Relaxed structures from a DFT study of interstitial H near the interface of amorphous SiO2 on monolayer MoS2

They can include metastable forms and reference structures, such as a clean host or a free molecule. Learned potentials proposed many of the starting structures, and made any amorphous part.

A periodic cell (H9Mo16O86S32Si41, charge +1), relaxed in HSE06+D3(BJ):
184
Lattice="12.6898 0 0 0 10.9897 0 0 0 22.2049" pbc="T T T"
S 8.341 2.721 1.649
S 11.522 2.728 1.643
S 9.936 5.471 1.649
S 8.348 8.226 1.646
S 11.521 8.221 1.649
S 9.93 10.965 1.643
S 2.007 2.734 1.677
S 5.168 2.723 1.669
S 0.428 5.481 1.659
S 3.585 5.468 1.67
S 6.759 5.464 1.652
S 2.018 8.22 1.696
S 5.171 8.22 1.661
S 0.419 10.969 1.654
S 3.586 10.979 1.667
S 6.751 10.97 1.655
Mo 0.412 1.808 3.189
Mo 3.59 1.811 3.215
Mo 6.761 1.809 3.197
Mo 9.93 1.808 3.181
Mo 2.001 4.566 3.215
Mo 5.175 4.554 3.203
Mo 8.351 4.552 3.186
Mo 11.52 4.567 3.18
Mo 0.412 7.309 3.199
Mo 3.595 7.294 3.208
Mo 6.773 7.3 3.182
Mo 9.931 7.306 3.182
Mo 8.342 10.05 3.185
Mo 2.004 10.063 3.205
Mo 5.172 10.057 3.199
Mo 11.517 10.054 3.186
S 1.983 2.724 4.75
S 5.184 2.725 4.744
S 8.354 2.723 4.728
S 11.517 2.744 4.691
S 0.4 5.482 4.738
S 3.595 5.47 4.748
S 6.773 5.472 4.726
S 9.928 5.474 4.716
S 2.002 8.224 4.739
S 5.194 8.207 4.711
S 8.348 8.218 4.722
S 11.51 8.228 4.72
S 0.407 10.969 4.73
S 3.588 10.972 4.74
S 6.763 10.968 4.73
S 9.92 10.965 4.709
H 4.842 8.852 6.847
H 1.15 2.663 6.923
H 11.893 6.648 7.076
O 11.153 1.275 7.181
O 4.667 9.63 7.383
H 10.891 0.416 7.529
O 11.085 3.938 7.648
H 10.343 8.388 7.63
O 11.144 6.619 7.677
O 9.827 9.201 7.72
O 0.744 2.635 7.822
O 7.296 9.842 7.949
Si 11.665 2.51 8.036
Si 5.775 10.117 8.44
Si 10.949 5.285 8.582
O 5.462 0.694 8.697
Si 8.536 9.11 8.693
O 3.24 2.141 8.797
O 8.189 7.586 9.091
Si 1.728 2.296 9.243
O 9.466 5.319 9.188
O 5.624 3.184 9.407
Si 4.723 1.866 9.486
O 6.762 5.44 9.462
O 11.596 2.277 9.618
O 1.049 0.907 9.716
O 12.137 5.167 9.665
Si 8.181 6.138 9.77
O 5.668 9.322 9.836
O 8.837 9.9 10.065
O 1.406 3.5 10.241
O 4.199 5.183 10.226
Si 5.676 4.553 10.262
O 1.799 6.077 10.371
O 11.3 10.779 10.377
Si 12.281 1.055 10.462
Si 0.706 4.929 10.639
O 3.813 7.693 10.683
Si 3.274 6.233 11.014
Si 4.669 8.982 11.039
Si 9.792 10.74 11.017
O 9.257 1.286 11.099
O 4.495 1.603 11.058
O 3.613 10.186 11.257
O 8.272 6.088 11.382
O 5.999 4.392 11.843
O 12.604 1.483 11.972
O 10.708 5.999 11.953
Si 3.886 0.541 12.112
O 9.302 3.691 12.167
O 0.313 5.015 12.212
Si 9.299 5.312 12.349
O 7.125 2.188 12.381
Si 8.745 2.182 12.354
O 5.589 8.788 12.357
O 0.885 10.09 12.488
O 9.822 10.117 12.508
O 2.498 1.163 12.645
O 3.233 5.981 12.616
O 12.67 7.629 12.709
Si 0.984 0.672 12.886
Si 12.027 6.157 12.866
Si 6.207 3.341 13.049
O 4.918 0.134 13.283
Si 0.831 8.783 13.441
Si 5.906 9.859 13.537
O 7.426 10.363 13.528
O 9.203 1.358 13.686
O 4.815 2.821 13.693
O 2.34 8.23 13.668
Si 8.978 10.73 13.768
O 9.033 5.63 13.894
Si 2.908 6.747 14.007
O 7.033 3.95 14.307
O 0.555 0.892 14.407
O 11.562 6.011 14.407
O 1.742 6.008 14.873
O 4.277 6.854 14.868
O 5.616 9.15 14.94
O 0.198 9.295 14.851
Si 10.066 6.081 15.049
O 9.507 10.118 15.141
Si 4.232 2.884 15.212
O 2.976 3.86 15.211
O 9.499 7.521 15.491
Si 0.433 10.741 15.554
O 3.763 1.434 15.728
Si 4.936 7.98 15.819
Si 6.935 3.717 15.912
Si 1.951 4.831 15.974
O 5.363 3.478 16.213
Si 9.382 8.942 16.239
O 10.092 5.058 16.291
O 1.828 10.721 16.348
O 7.762 2.389 16.361
O 0.666 3.946 16.448
O 11.948 0.216 16.506
O 3.781 8.662 16.717
O 7.545 4.947 16.774
O 6.07 7.413 16.841
Si 2.843 0.847 16.918
O 7.977 9.164 17.035
O 10.633 8.967 17.236
O 2.583 5.466 17.326
O 9.772 1.143 17.521
Si 9.018 4.937 17.497
O 2.028 2.032 17.643
Si 11.317 0.854 17.839
Si 8.53 2.122 17.776
Si 0.772 3.048 17.823
Si 6.806 8.422 17.9
O 3.78 0.072 17.971
Si 3.979 9.461 18.115
O 12.13 2.215 18.179
O 9.127 3.542 18.295
O 9.321 6.146 18.494
O 5.572 9.318 18.502
H 6.938 0.832 18.717
O 0.107 8.556 18.675
Si 11.279 9.122 18.706
O 7.52 1.569 18.905
Si 2.247 5.28 18.917
O 1.152 4.071 19.017
O 11.378 10.723 19.017
O 2.842 8.896 19.11
O 7.559 7.835 19.198
H 4.127 4.212 19.482
O 1.633 6.619 19.539
Si 9.023 7.258 19.627
Si 1.428 8.218 19.568
O 10.246 8.331 19.684
O 3.594 4.959 19.75
O 1.033 8.761 21.031
O 8.926 6.639 21.11
H 8.151 6.117 21.322
H 1.632 8.604 21.766

A periodic cell (H9Mo16O86S32Si41, net moment 1 μB), relaxed in HSE06+D3(BJ):
184
Lattice="12.6898 0 0 0 10.9897 0 0 0 22.2049" pbc="T T T"
S 7.115 0.013 1.539
S 10.298 0.019 1.538
S 5.537 2.742 1.513
S 8.716 2.765 1.528
S 11.89 2.778 1.541
S 7.148 5.532 1.512
S 10.314 5.527 1.534
S 8.71 8.276 1.546
S 0.778 0.036 1.559
S 3.941 0.032 1.56
S 2.361 2.8 1.576
S 0.795 5.528 1.569
S 3.94 5.527 1.613
S 2.381 8.269 1.607
S 5.518 8.264 1.577
S 11.88 8.269 1.556
Mo 5.587 4.573 3.013
Mo 7.127 1.849 3.065
Mo 0.776 1.866 3.095
Mo 3.948 1.867 3.092
Mo 10.297 1.856 3.071
Mo 2.347 4.614 3.146
Mo 8.724 4.604 3.058
Mo 11.877 4.612 3.08
Mo 0.766 7.36 3.106
Mo 3.942 7.361 3.149
Mo 7.132 7.354 3.081
Mo 10.292 7.353 3.081
Mo 2.359 10.121 3.108
Mo 5.533 10.109 3.095
Mo 8.706 10.097 3.077
Mo 11.877 10.103 3.088
S 0.761 0.04 4.636
S 7.129 0.036 4.618
S 10.28 0.025 4.603
S 3.95 0.051 4.631
S 2.362 2.757 4.646
S 5.551 2.783 4.603
S 8.712 2.773 4.6
S 11.871 2.787 4.602
S 0.733 5.529 4.645
S 7.13 5.506 4.593
S 10.282 5.518 4.608
S 2.34 8.302 4.65
S 5.57 8.274 4.624
S 8.708 8.268 4.617
S 11.862 8.275 4.631
S 3.836 5.585 4.812
H 2.979 6.084 5.769
H 4.957 8.901 6.702
O 11.138 1.371 7.117
H 11.811 6.681 7.192
O 4.619 9.534 7.343
H 10.778 0.561 7.483
O 10.985 3.962 7.682
H 10.213 8.307 7.711
O 11.049 6.637 7.773
O 9.677 9.114 7.751
O 0.637 2.725 7.912
Si 11.697 2.559 8.044
O 7.187 9.848 8.011
Si 5.645 10.09 8.45
Si 10.847 5.265 8.636
O 5.282 0.651 8.707
Si 8.407 9.071 8.744
O 3.1 2.14 8.868
O 8.003 7.559 9.146
Si 1.545 2.325 9.205
O 9.353 5.323 9.235
Si 4.558 1.827 9.52
O 5.503 3.123 9.46
O 6.644 5.379 9.502
O 11.399 2.229 9.62
O 0.921 0.907 9.755
O 12.008 5.145 9.752
Si 8.05 6.104 9.809
O 5.5 9.293 9.842
O 8.734 9.834 10.126
Si 5.553 4.496 10.299
O 4.08 5.139 10.27
O 1.304 3.458 10.355
O 1.67 6.043 10.436
O 11.19 10.745 10.427
Si 12.146 1.057 10.457
Si 0.59 4.871 10.699
O 3.695 7.641 10.734
O 9.116 1.23 11.149
O 4.396 1.534 11.102
Si 3.149 6.182 11.059
Si 4.535 8.944 11.065
Si 9.691 10.697 11.057
O 3.467 10.129 11.313
O 8.135 6.05 11.425
O 5.874 4.347 11.886
O 12.45 1.455 11.996
O 10.573 5.969 12.004
Si 3.747 0.496 12.146
O 9.171 3.651 12.212
O 0.192 4.991 12.28
O 7.003 2.144 12.442
Si 8.623 2.139 12.395
Si 9.166 5.274 12.383
O 5.483 8.763 12.368
O 0.755 10.06 12.524
O 9.715 10.079 12.558
O 2.368 1.127 12.684
O 3.12 5.938 12.667
O 12.529 7.605 12.758
Si 0.841 0.652 12.891
Si 11.898 6.127 12.906
Si 6.08 3.3 13.089
O 4.777 0.086 13.329
Si 0.7 8.758 13.473
Si 5.788 9.827 13.554
O 7.306 10.341 13.556
O 9.087 1.324 13.736
O 4.688 2.781 13.738
O 2.207 8.193 13.706
Si 8.861 10.696 13.802
O 8.896 5.592 13.931
Si 2.781 6.714 14.044
O 0.427 0.867 14.426
O 6.895 3.918 14.353
O 11.43 5.984 14.452
O 1.62 5.979 14.925
O 4.149 6.824 14.913
O 0.073 9.271 14.889
O 5.524 9.099 14.957
Si 9.932 6.041 15.08
O 9.368 10.079 15.185
Si 4.101 2.845 15.25
O 2.844 3.821 15.256
O 9.362 7.476 15.539
Si 0.298 10.725 15.573
O 3.63 1.398 15.772
Si 4.823 7.954 15.845
Si 6.797 3.682 15.953
Si 1.826 4.798 16.017
O 5.228 3.438 16.26
O 9.953 5.009 16.318
Si 9.261 8.901 16.278
O 7.628 2.359 16.41
O 1.679 10.705 16.399
O 11.805 0.202 16.521
O 0.536 3.918 16.493
O 3.673 8.661 16.733
O 7.405 4.915 16.815
O 5.942 7.385 16.886
Si 2.707 0.82 16.962
O 7.867 9.122 17.097
O 10.526 8.928 17.261
O 2.461 5.422 17.375
Si 8.883 4.908 17.525
O 9.639 1.118 17.572
O 1.905 2.01 17.692
Si 8.398 2.098 17.824
Si 11.187 0.823 17.866
Si 0.642 3.02 17.865
Si 6.682 8.387 17.947
O 3.645 0.046 18.017
Si 3.861 9.436 18.142
O 12.002 2.182 18.215
O 8.993 3.521 18.34
O 9.192 6.134 18.498
O 5.452 9.296 18.539
O 12.672 8.516 18.739
Si 11.156 9.087 18.738
H 6.821 0.798 18.775
O 7.39 1.546 18.956
Si 2.12 5.239 18.964
O 11.258 10.689 19.039
O 1.014 4.04 19.064
O 2.728 8.849 19.126
O 7.42 7.792 19.253
H 3.979 4.144 19.558
O 1.513 6.583 19.58
Si 1.317 8.182 19.61
Si 8.895 7.22 19.657
O 10.108 8.306 19.708
O 3.462 4.91 19.802
O 8.842 6.568 21.122
O 0.969 8.734 21.079
H 8.054 6.109 21.418
H 1.627 8.628 21.773

A periodic cell (H9Mo16O86S32Si41, charge -1), relaxed in HSE06+D3(BJ):
184
Lattice="12.6898 0 0 0 10.9897 0 0 0 22.2049" pbc="T T T"
S 5.532 2.842 1.417
S 7.163 5.655 1.424
S 3.937 0.143 1.481
S 7.107 0.126 1.465
S 10.295 0.146 1.477
S 0.773 0.165 1.496
S 2.36 2.93 1.514
S 8.717 2.892 1.459
S 11.892 2.907 1.481
S 0.796 5.652 1.519
S 3.913 5.652 1.515
S 10.32 5.651 1.484
S 5.506 8.367 1.509
S 8.712 8.399 1.472
S 11.875 8.399 1.496
S 2.373 8.381 1.551
Mo 5.574 4.701 2.867
Mo 0.773 1.993 3.033
Mo 3.959 1.981 3.006
Mo 7.119 1.97 2.982
Mo 10.294 1.985 3.004
Mo 8.714 4.729 2.991
Mo 11.876 4.735 3.024
Mo 7.137 7.458 2.996
Mo 10.289 7.487 3.018
Mo 2.355 10.245 3.035
Mo 5.522 10.222 3.018
Mo 8.696 10.219 3.006
Mo 11.876 10.23 3.028
Mo 2.359 4.759 3.101
Mo 3.92 7.449 3.098
Mo 0.752 7.487 3.051
S 7.111 0.158 4.541
S 10.266 0.151 4.533
S 5.54 2.946 4.504
S 8.694 2.896 4.524
S 11.869 2.909 4.545
S 7.078 5.611 4.504
S 10.276 5.65 4.548
S 5.567 8.38 4.543
S 8.691 8.388 4.543
S 0.766 0.165 4.57
S 3.952 0.172 4.554
S 2.377 2.877 4.574
S 0.731 5.656 4.589
S 2.331 8.426 4.586
S 11.854 8.408 4.574
S 3.767 5.744 4.843
H 2.809 6.302 5.691
H 4.985 9.028 6.555
H 10.965 6.321 6.759
H 10.512 0.905 6.953
O 11.394 1.231 7.137
O 4.648 9.558 7.288
O 10.932 3.852 7.712
O 11.013 6.496 7.709
H 10.258 8.239 7.747
O 9.677 9.013 7.754
O 0.675 2.713 7.942
Si 11.744 2.497 8.045
O 7.208 9.791 8.042
Si 5.656 10.04 8.435
Si 10.81 5.177 8.64
O 5.322 0.597 8.772
Si 8.427 9 8.76
O 3.13 2.101 8.919
Si 1.572 2.293 9.231
O 8.017 7.496 9.194
O 9.333 5.22 9.305
O 5.528 3.074 9.518
Si 4.586 1.775 9.564
O 11.425 2.177 9.627
O 6.62 5.347 9.557
O 11.987 5.116 9.75
O 0.955 0.869 9.774
O 5.448 9.186 9.788
Si 8.044 6.042 9.852
O 8.762 9.771 10.141
O 4.063 5.068 10.333
O 1.304 3.426 10.379
Si 5.545 4.448 10.353
Si 12.168 1.002 10.456
O 1.656 6.006 10.463
O 11.217 10.688 10.453
Si 0.57 4.833 10.696
O 3.688 7.575 10.816
O 4.421 1.485 11.149
Si 3.127 6.118 11.107
Si 4.541 8.887 11.06
Si 9.714 10.644 11.064
O 9.129 1.175 11.163
O 3.485 10.079 11.327
O 8.12 5.998 11.472
O 5.872 4.301 11.942
O 12.469 1.398 12.002
O 10.562 5.946 12.027
Si 3.761 0.438 12.174
O 9.189 3.603 12.229
O 0.17 4.943 12.281
O 5.535 8.738 12.336
Si 8.64 2.089 12.407
Si 9.169 5.224 12.409
O 7.02 2.096 12.462
O 0.779 10.004 12.551
O 9.736 10.031 12.571
O 2.383 1.07 12.712
O 3.075 5.86 12.715
O 12.538 7.559 12.783
Si 0.852 0.601 12.905
Si 11.896 6.085 12.918
Si 6.095 3.24 13.13
O 4.782 0.018 13.363
Si 0.709 8.708 13.505
Si 5.817 9.773 13.549
O 7.325 10.311 13.559
O 9.111 1.28 13.749
O 4.706 2.721 13.788
O 2.209 8.131 13.757
Si 8.882 10.652 13.81
O 8.91 5.527 13.963
Si 2.78 6.65 14.093
O 0.432 0.822 14.438
O 6.924 3.842 14.392
O 11.445 5.933 14.467
O 4.173 6.757 14.922
O 5.577 9.007 14.936
O 0.074 9.231 14.913
O 1.643 5.935 15.019
Si 9.951 5.986 15.103
O 9.378 10.028 15.194
Si 4.124 2.796 15.304
O 2.87 3.776 15.319
O 9.382 7.424 15.554
Si 0.31 10.687 15.593
O 3.651 1.35 15.826
Si 4.859 7.89 15.844
Si 6.824 3.621 15.995
Si 1.864 4.749 16.104
O 5.256 3.389 16.3
O 9.987 4.953 16.338
Si 9.273 8.852 16.29
O 1.696 10.657 16.408
O 11.828 0.179 16.547
O 7.642 2.294 16.466
O 0.569 3.875 16.573
O 3.71 8.622 16.711
O 7.443 4.859 16.838
O 5.967 7.322 16.894
Si 2.719 0.761 17.004
O 7.877 9.066 17.104
O 10.539 8.898 17.266
O 2.506 5.358 17.465
O 9.663 1.064 17.615
Si 8.919 4.856 17.55
O 1.907 1.936 17.742
Si 11.212 0.776 17.905
Si 8.424 2.047 17.876
Si 0.666 2.963 17.938
Si 6.701 8.324 17.962
Si 3.876 9.358 18.145
O 3.647 10.957 18.052
O 12.016 2.135 18.272
O 9.037 3.472 18.365
O 9.229 6.095 18.501
O 5.463 9.22 18.55
O 12.687 8.447 18.705
Si 11.177 9.032 18.743
H 6.744 0.869 18.826
O 7.44 1.495 19.024
Si 2.138 5.182 19.049
O 1.04 3.974 19.141
O 2.744 8.727 19.099
O 11.296 10.629 19.061
O 7.443 7.734 19.264
O 1.47 6.517 19.639
Si 1.314 8.123 19.612
Si 8.918 7.165 19.674
O 10.13 8.254 19.709
O 3.511 4.828 19.815
H 3.542 4.893 20.771
O 0.959 8.754 21.039
O 8.881 6.492 21.117
H 8.08 6.162 21.534
H 1.574 8.654 21.777

A periodic cell (H17Mo32O172S64Si82, charge +1), relaxed in HSE06+D3(BJ):
367
Lattice="12.6898 10.9897 0 -12.6898 10.9897 0 0 0 22.2049" pbc="T T T"
S -0.943 2.762 1.604
S 2.226 2.769 1.633
S -5.701 5.505 1.593
S -2.523 5.508 1.601
S 0.648 5.513 1.618
S 3.803 5.5 1.623
S 5.391 8.25 1.602
S -7.291 8.262 1.604
S -4.113 8.265 1.597
S -0.948 8.253 1.606
S 2.234 8.252 1.64
S 8.57 8.259 1.592
S -12.05 11.006 1.61
S -8.881 11.016 1.619
S -5.713 11.008 1.605
S -2.534 10.999 1.592
S 0.637 11.003 1.596
S 3.804 11.004 1.592
S 6.976 11.003 1.589
S 10.155 10.999 1.592
S -7.3 13.748 1.621
S -4.124 13.745 1.598
S 8.574 13.745 1.592
S -0.947 13.752 1.583
S 2.224 13.759 1.586
S 5.4 13.753 1.588
S -5.713 16.485 1.603
S -2.533 16.496 1.591
S 0.644 16.507 1.59
S 3.812 16.5 1.596
S -0.952 19.244 1.598
S 2.238 19.25 1.635
Mo 0.634 1.842 3.149
Mo -4.115 4.587 3.129
Mo -0.947 4.6 3.141
Mo -5.694 7.338 3.127
Mo -2.536 7.341 3.137
Mo 6.992 7.336 3.127
Mo -7.294 10.094 3.148
Mo -4.123 10.086 3.135
Mo -0.949 10.091 3.136
Mo 2.224 10.101 3.143
Mo 5.391 10.094 3.131
Mo 8.56 10.082 3.126
Mo -5.704 12.835 3.148
Mo -2.532 12.834 3.128
Mo 0.641 12.839 3.124
Mo 3.811 12.841 3.122
Mo 6.983 12.834 3.128
Mo 10.152 12.83 3.135
Mo -4.115 15.576 3.133
Mo -0.946 15.588 3.119
Mo 2.226 15.585 3.132
Mo 5.398 15.581 3.13
Mo -2.539 18.327 3.129
Mo 0.634 18.329 3.139
Mo 3.819 18.32 3.143
Mo -0.952 21.073 3.137
Mo 2.221 4.599 3.172
Mo 0.633 7.343 3.155
Mo 3.815 7.332 3.154
Mo -10.464 10.097 3.155
Mo -8.879 12.837 3.168
Mo -7.295 15.579 3.155
S -0.94 13.766 4.64
S -0.953 2.772 4.658
S 2.206 2.759 4.709
S -5.7 5.504 4.664
S -2.544 5.508 4.668
S 0.623 5.517 4.697
S 3.818 5.51 4.699
S -7.276 8.242 4.658
S -4.123 8.254 4.671
S -0.957 8.265 4.68
S 2.227 8.268 4.685
S 5.415 8.253 4.655
S 8.566 8.252 4.665
S -12.062 10.998 4.686
S -8.878 11.007 4.689
S -5.701 11.003 4.682
S -2.542 11.002 4.658
S 0.635 11.018 4.675
S 3.81 11.025 4.665
S 6.978 11.006 4.665
S 10.136 10.988 4.652
S -4.106 13.749 4.676
S 5.396 13.749 4.665
S 8.567 13.746 4.67
S -7.281 13.751 4.696
S 2.227 13.751 4.664
S -5.693 16.499 4.674
S -2.532 16.494 4.66
S 0.633 16.495 4.671
S 3.815 16.487 4.674
S -0.956 19.24 4.671
S 2.226 19.239 4.68
H -7.877 8.834 6.797
H 4.827 8.826 6.793
H 1.046 2.659 6.969
O -1.615 12.366 7.138
H -0.88 6.673 7.158
O 11.067 12.271 7.162
H -0.88 17.687 7.214
O -8.118 9.567 7.371
O 4.569 9.564 7.351
H 10.757 11.418 7.484
H -1.89 11.529 7.516
O -1.716 3.93 7.665
O -1.653 6.61 7.724
H -2.479 8.324 7.668
O -3.009 9.13 7.731
O -1.723 14.958 7.679
H -2.488 19.329 7.699
O 9.679 9.155 7.759
O -1.659 17.638 7.772
O 0.635 2.629 7.858
O 0.611 13.704 7.902
Si -1.138 2.501 8.048
O -5.515 9.817 7.985
O 7.16 9.838 7.982
Si -1.019 13.553 8.047
Si 5.624 10.095 8.442
Si -7.043 10.075 8.452
Si -1.862 5.267 8.613
Si -1.857 16.262 8.633
Si -4.28 9.067 8.723
Si 8.386 9.087 8.729
O -7.375 11.64 8.709
O 5.28 11.65 8.698
O -9.576 13.105 8.838
O 3.083 13.125 8.852
O -4.659 7.545 9.116
O 8.013 7.574 9.144
O -3.348 5.294 9.207
Si 1.528 13.315 9.192
O -3.352 16.318 9.23
Si 1.605 2.268 9.284
O -7.185 14.13 9.443
O 5.486 14.118 9.444
O -6.055 5.379 9.483
Si -8.089 12.815 9.515
Si 4.541 12.821 9.506
O -6.061 16.395 9.5
O -1.225 2.243 9.626
O -1.304 13.234 9.628
O 0.917 0.876 9.738
O -0.683 5.128 9.703
O -0.694 16.145 9.745
Si -4.648 6.097 9.789
O -7.172 9.288 9.85
O 5.502 9.294 9.834
O 0.905 11.9 9.751
Si -4.645 17.107 9.808
O -3.968 9.835 10.103
O 8.697 9.878 10.1
O 1.272 3.462 10.29
O 4.062 5.126 10.262
O 1.294 14.455 10.338
Si -7.141 15.501 10.296
Si 5.538 15.49 10.284
O 4.072 16.142 10.256
O 1.668 6.037 10.406
O 11.168 10.747 10.402
O -1.517 10.753 10.412
O 1.658 17.041 10.428
Si -0.544 1.024 10.479
Si -0.559 12.054 10.455
Si 0.574 4.894 10.679
O 3.693 7.64 10.713
Si 0.579 15.865 10.688
O 3.68 18.642 10.719
Si 3.146 6.187 11.047
Si -3.016 10.701 11.04
Si 9.661 10.709 11.046
Si 3.137 17.18 11.046
Si -8.156 8.942 11.061
Si 4.529 8.948 11.053
O -3.602 12.219 11.131
O 9.14 12.249 11.134
O -8.314 12.544 11.087
O 4.382 12.526 11.088
O -9.215 10.145 11.288
O 3.457 10.129 11.295
O -4.551 6.048 11.401
O -4.565 17.049 11.423
O -6.827 15.342 11.88
O 5.869 15.341 11.868
O -0.219 1.452 11.99
O -2.117 5.967 11.983
O -0.256 12.444 11.995
O -2.128 16.955 11.998
Si -8.935 11.49 12.14
Si 3.733 11.487 12.131
O -3.513 3.658 12.205
O -3.541 14.642 12.196
O 0.177 4.981 12.251
O 0.183 15.982 12.271
Si -3.527 5.28 12.373
O -7.225 8.759 12.373
O 5.471 8.761 12.359
O -5.707 13.136 12.429
Si -4.086 13.128 12.381
O 7.001 13.14 12.417
Si 8.618 13.139 12.389
Si -3.535 16.262 12.379
O -2.992 10.079 12.539
O 0.742 10.057 12.511
O 9.694 10.086 12.538
O 0.75 21.048 12.516
O 3.096 5.939 12.65
O -0.154 7.594 12.742
O -10.324 12.121 12.66
O 2.353 12.114 12.672
O 3.116 16.935 12.653
O -0.177 18.596 12.75
Si -0.8 6.127 12.898
Si -11.838 11.631 12.906
Si 0.827 11.64 12.885
Si -0.803 17.113 12.901
Si -6.622 14.293 13.086
Si 6.072 14.292 13.072
O -7.911 11.082 13.318
O 4.764 11.076 13.313
Si 0.695 8.758 13.463
Si 5.771 9.827 13.546
O 7.29 10.343 13.543
Si 0.689 19.74 13.469
Si -6.91 9.823 13.557
O -5.393 10.332 13.55
O 2.203 8.196 13.694
O -3.619 12.314 13.719
O 9.077 12.314 13.722
O -8.017 13.773 13.727
O 4.682 13.771 13.719
O 2.197 19.183 13.697
Si -3.838 10.696 13.79
Si 8.842 10.697 13.794
O -3.8 5.605 13.916
O -3.802 16.573 13.928
Si 2.769 6.716 14.034
Si 2.772 17.703 14.034
O -5.807 14.906 14.35
O 6.893 14.905 14.333
O 0.433 0.866 14.429
O -1.269 5.977 14.438
O 0.414 11.849 14.419
O -1.27 16.973 14.447
O 1.604 5.977 14.906
O 4.139 6.819 14.897
O 5.505 9.099 14.947
O 0.064 9.262 14.877
O 1.608 16.967 14.908
O 4.137 17.815 14.905
O 0.061 20.263 14.88
O -7.19 9.106 14.96
Si -2.767 6.047 15.073
Si -2.767 17.028 15.077
O 2.835 3.826 15.245
O -3.325 10.082 15.172
O 9.36 10.075 15.168
Si -8.602 13.836 15.244
Si 4.092 13.836 15.233
O 2.836 14.812 15.235
O -3.332 7.484 15.524
O -3.34 18.465 15.528
Si 0.291 10.716 15.566
Si 0.287 21.71 15.578
Si 4.809 7.949 15.835
Si -7.885 7.953 15.845
O -9.082 12.387 15.756
O 3.623 12.388 15.755
Si 6.79 14.673 15.935
Si 1.811 4.8 16.005
Si -5.902 14.667 15.95
Si 1.815 15.784 16
O 5.22 14.431 16.238
O -2.745 5.017 16.311
Si -3.443 8.907 16.268
Si 9.245 8.9 16.267
O -7.473 14.421 16.253
O -2.745 16.002 16.319
O -11.024 10.7 16.403
O 1.678 10.697 16.38
O -5.072 13.342 16.401
O 7.621 13.349 16.391
O 0.523 3.916 16.478
O -0.887 11.177 16.52
O 11.787 11.195 16.509
O 0.527 14.903 16.476
O 3.656 8.648 16.724
O -9.037 8.655 16.733
O -5.292 4.916 16.798
O -5.294 15.898 16.814
O -6.762 7.385 16.879
O 5.932 7.381 16.87
Si 2.7 11.807 16.944
Si -9.996 11.811 16.956
O -4.843 9.127 17.076
O 7.848 9.126 17.076
O -2.187 8.929 17.261
O -2.183 19.92 17.253
O 2.441 5.431 17.36
O 2.45 16.411 17.355
Si -3.819 4.909 17.517
Si -3.816 15.89 17.526
O -3.057 12.099 17.555
O 9.623 12.102 17.564
O 1.891 2.013 17.682
O 1.894 12.995 17.673
Si -4.299 13.077 17.813
Si 8.382 13.086 17.809
Si 0.633 14.005 17.849
Si 0.627 3.021 17.853
Si -6.021 8.392 17.935
Si 6.668 8.386 17.931
Si -1.51 11.808 17.858
Si 11.171 11.812 17.858
O -9.053 11.039 18.008
O 3.639 11.032 17.998
Si -8.844 9.438 18.14
Si 3.845 9.432 18.13
O -0.703 2.182 18.203
O -0.697 13.168 18.202
O -3.709 3.518 18.325
O -3.704 14.499 18.332
O -3.514 6.127 18.502
O -7.252 9.297 18.531
O 5.436 9.289 18.526
O -3.51 17.108 18.511
O -0.033 8.512 18.721
Si -1.548 9.086 18.734
O -0.032 19.502 18.717
Si -1.548 20.074 18.728
H -5.882 11.781 18.759
H 6.792 11.797 18.753
O -5.306 12.523 18.945
O 7.368 12.539 18.938
Si 2.112 16.228 18.945
O 0.997 4.045 19.048
Si 2.105 5.243 18.951
O -1.444 10.687 19.037
O 11.248 10.687 19.03
O 1.007 15.028 19.045
O -9.98 8.859 19.127
O 2.709 8.854 19.118
O -5.277 7.801 19.239
O 7.412 7.794 19.233
H 3.973 4.153 19.518
H 3.975 15.14 19.529
O 1.502 6.585 19.576
Si 1.299 8.184 19.599
O 1.506 17.572 19.563
Si 1.299 19.17 19.597
Si -3.809 7.223 19.652
O -2.589 8.299 19.709
Si -3.809 18.211 19.652
O -2.591 19.291 19.702
O 3.448 4.907 19.783
O 3.454 15.901 19.782
O -3.887 6.58 21.125
O 0.936 8.736 21.065
O -3.888 17.58 21.129
O 0.928 19.713 21.065
H -4.676 6.099 21.376
H -4.672 17.09 21.379
H 1.581 8.627 21.77
H 1.574 19.606 21.77
